Rb(H2)(SeH) [Pmc21] was studied in DFT-HSE06 (remark: The exfoliation energy lies outside the usual range, so it may be wrong), where its computed monolayer band gap equals 4.29 eV.

The neutral aluminum vacancy in Co2Al9 [P21/c] (lattice site 2a (0 0 0), μ_Al at the Al-rich limit) was studied in DFT-r2SCAN, where its defect formation energy equals 1.4 eV.

an A-site-ordered perovskite YCu3Fe4O12(211) slab (top layer YFeO2 (out of YCuFe2O2), then O and O and, on the other side, top layer O, then CuFe (out of YCuFe2O2), O, O, O and Cu2Fe2O2) was studied in r2SCAN+U, where its averaged surface energy E_surf equals 1.43 J/m², its energy of occupied surface states above the valence band maximum equals 0.28 eV, its energy separation of unfilled surface states below the conduction-band bottom equals 0.44 eV and its mean tensile surface stress averaged over in-plane directions equals 0.7 N/m.

a ZrNb3O6(11-20) slab [R-3] (top layer O, then O, NbO and NbO) was studied in DFT-r2SCAN, where its specific surface energy equals 1.3 J/m².

The (110) surface of pyrite-type PtSb2 [Pa-3] (ending in half a plane of Sb over PtSb) was studied in DFT-r2SCAN, where its surface relaxation Δz of the outer Sb atoms (relative to the slab center, outward positive) equals -0.01 angstrom.

Within DFT-r2SCAN, an ordered W0.5Mo0.5O2(001) slab [P-1] (top layer O, then O and Mo) is found to have an electron work function of 3.9 eV.

A zirconium substitutional on bismuth in AgBiF4 [P4/mmm] was studied in r2SCAN with HSE06 band edges, where its charge-state transition level (+1/0) referenced to the VBM equals 3.80 eV and its charge-state transition level (+1/0) under the CBM equals 0.01 eV.

Within r2SCAN with HSE06 band edges, a zirconium substitutional on yttrium in Y3CuSiS7 [P63] (under the most favorable growth conditions for the defect) (remark: further charges may be stable) is found to have a formation energy E_f of the defect with charge +1 for a Fermi level at the top of the valence band of -0.88 eV, a formation energy E_f of the defect with charge 0 for a Fermi level at the top of the valence band of 1.10 eV and a formation energy E_f of the defect with charge -1 for a Fermi level at the top of the valence band of 4.28 eV.

B on Al's site next to Hf on Al's site in wurtzite AlN [P63mc] was studied in DFT-r2SCAN, where its E(d = 4.37 Å) − E(nearest pair) for q = +1 (lowest found) equals 0.14 eV.

The (010) surface of InAl4Sb5 [Imm2] (ending in AlSb over AlSb and InSb) was studied in r2SCAN+rVV10, where its surface relaxation Δz of the outer Sb atoms (relative to the slab center, outward positive) equals 0.22 angstrom and its surface relaxation Δz of the outer Al atoms (relative to the slab center, outward positive) equals -0.58 angstrom.

The (101) surface of AgZn2GaSe4 [I-42m] (ending in half a plane of Ag over Se, from the bulk band edges) was studied in DFT-r2SCAN, where its EA equals 4.4 eV.

CaCrNiAs2 [I-4m2] was studied in DFT-r2SCAN, where its spontaneous magnetization equals 0.26 T and its spin polarisation P(EF) equals 69 %.

an ordered Mg0.5Zn0.5O(010) slab [Pna21] (top layer MgZnO2, then MgZnO2, pattern: 1 of 2 that end so, from the bulk band edges) was studied in DFT-HSE06, where its EA equals 3.0 eV.

Within DFT-HSE06, Li on Hg's site in MgHgZn2Se4 [I-42m] (remark: further charges may be stable) is found to have a charge-state transition level (0/-1) referenced to the VBM of 0.08 eV and a charge-state transition level (0/-1) under the CBM of 1.90 eV.

Within r2SCAN with HSE06 band edges, a carbon substitutional on oxygen in α-NdB3O6 (8f (0.1, 0.31, 0.99)) (remark: further charges may be stable) is found to have a number of unpaired electrons in the +4 charge state of 0.00, a number of unpaired electrons in the +2 charge state of 0.00, a number of unpaired electrons in the +1 charge state of 1, a number of unpaired electrons in the 0 charge state of 0.00, a number of unpaired electrons in the -1 charge state of 1 and a number of unpaired electrons in the -2 charge state of 0.00.

Within RPA+ on HSE06's orbitals, Cl migration by the vacancy mechanism in ZnSe (zinc-blende, on Se's site, paired with a vacancy of Se, charge +1) (remark: this method missed its lab check) is found to have an E_mig for diffusion in three dimensions of 2.41 eV.